First-principles data

| formula | case | theory | remark | energy of the crystal that it was cut from relative to the bulk monoclinic (P21/c) phase [meV per cation] |
|---|---|---|---|---|
| free-standing ZrO₂ slab (parent phase: non-polar orthorhombic Pbcn, orientation: (011), cation layers: 8) | indexed with a = 5.0 Å, b = 5.6 Å, c = 5.2 Å, no adsorbates | PBEsol on r2SCAN+rVV10 geometries | not checked against measurements | 159.5 |
| unsupported 4-cation-layer HfO₂ (001) slab cleaved from the tetragonal P42/nmc phase | indexed with a = 3.6 Å, b = 3.6 Å, c = 5.2 Å, no adsorbates | r2SCAN on r2SCAN+rVV10 geometries | not checked against measurements | 147.5 |
| free-standing (001) slab of polar orthorhombic (Pca21) Hf₀.₅Zr₀.₅O₂ with 2 cation layers | clean slab, c as the polar axis, Hf layers alternating with Zr layers, sides named by the initial, as-cut polarization | r2SCAN+rVV10 | not checked against measurements | 39.3 |